According to r2SCAN, PbZn3Se2Te2 [Amm2] has a formation energy of -0.6 eV/atom. At the HSE06 level, HfTi2Fe6Sn3 [Immm] shows a formation energy of 0.2 eV/atom. At the PBEsol level, VMoSi [Ima2] shows a formation energy of -0.4 eV/atom. According to HSE06, Ba4Se3SI4 [C2, no. 5] has a formation energy of -1.8 eV/atom. At the LDA level, MgZn2S3 [R3m] (remark: doubtful: it includes the strain energy of another functional's geometry) shows a formation energy of -1.1 eV/atom. At the HSE06 level, zinc nitride [C2/m, no. 12] shows a formation energy of 0.2 eV/atom. When Zn3N2 (cubic D5_3 type, Ia-3) is measured, the formation enthalpy is -22.2 kJ/mol (298 K). According to PET-OMat-S (machine-learned potential), Cu2NiGeS4 [I-4] has a formation energy of -0.3 eV/atom. At the SG4 level, SnMgPb3Te5 [R3m, no. 160] shows a formation energy of -0.4 eV/atom. According to r2SCAN+rVV10, Ga2SeS [P1] (remark: doubtful: it includes the strain energy of another functional's geometry) has a formation energy of -0.7 eV/atom. At the r2SCAN+D3(BJ) level, Ti2ZrS3Se3 [P3m1, no. 156] shows a formation energy of -1.5 eV/atom. According to r2SCAN, AuRuLa4 [Cmmm, no. 65] has a formation energy of -0.4 eV/atom. At the BEEF-vdW level, Ga3Sc5N8 [Immm, no. 71] (remark: doubtful: it includes the strain energy of another functional's geometry) shows a formation energy of -1.1 eV/atom. At the PBEsol level, GaTiLaGe2 [I-4m2, no. 119] shows a formation energy of -0.6 eV/atom. At the OFR2 level, IrRu3Hf2Y2 [I4mm, no. 107] (remark: doubtful: it includes the strain energy of another functional's geometry) shows a formation energy of -0.7 eV/atom. According to r2SCAN, BiCuAg2O4 [P1, no. 1] has a formation energy of -0.5 eV/atom. According to rev-vdW-DF2, BaIr2As2 [I4/mmm] has a formation energy of -0.6 eV/atom. At the SevenNet-0 (machine-learned potential) level, GaZr4N2S [P-6m2, no. 187] shows a formation energy of -1.4 eV/atom. At the MS0 level, SnGeSi2O8 [Immm, no. 71] shows a formation energy of -2.2 eV/atom. According to LDA, nickel diarsenide [C2/c, no. 15] has a formation energy of -0.2 eV/atom. At the LAK level, AlMgNS [P4/mmm, no. 123] shows a formation energy of -0.7 eV/atom. At the AM05 level, NiCuAl [Amm2] shows a formation energy of -0.1 eV/atom. At the MACE-MPA-0 (machine-learned potential) level, AlScMgO4 [R3m, no. 160] shows a formation energy of -3.2 eV/atom. At the MS0 level, NaLaSrSSe2 [Cmcm, no. 63] (remark: doubtful: it includes the strain energy of another functional's geometry) shows a formation energy of -1.9 eV/atom. According to SevenNet-0 (machine-learned potential), AgCuSi [P-6m2] (remark: doubtful: it relaxed to a cell whose proportions differ from the given one's by over 8%) has a formation energy of 0.1 eV/atom. According to PET-OMAD-S (machine-learned potential), Mg4Sn3GeN8 [P1] has a formation energy of -0.5 eV/atom. At the MACE-MPA-0 (machine-learned potential) level, K4NaNBr2 [R-3m, no. 166] (remark: doubtful: it relaxed to a cell whose proportions differ from the given one's by over 8%) shows a formation energy of -0.6 eV/atom. According to rVV10, C2BiSbO6 [R3m, no. 160] has a formation energy of -1.3 eV/atom. According to r2SCAN, Cd3NiO4 [Pmmm, no. 47] has a formation energy of -1.2 eV/atom. According to MS2, pyrite-type MgSe2 (remark: doubtful: it includes the strain energy of another functional's geometry) has a formation energy of -1.0 eV/atom. According to HSE06+D3(BJ), ZrSn2S4Se2 [P3m1, no. 156] has a formation energy of -0.9 eV/atom. According to GAM, CuBa2SeO6 [Fm-3m, no. 225] has a formation energy of -1.3 eV/atom. At the optB86b-vdW level, ZrRbKClI3Br2 [P1, no. 1] shows a formation energy of -1.8 eV/atom.